Q: What does DFT (r2SCAN) give for a neutral nitrogen interstitial (N_i) in ordered W0.25Mo0.75N [P-3m1, no. 164] (32-atom supercell, elemental reference states) (remark: doubtful)?
A: The defect formation energy is 2.89 eV.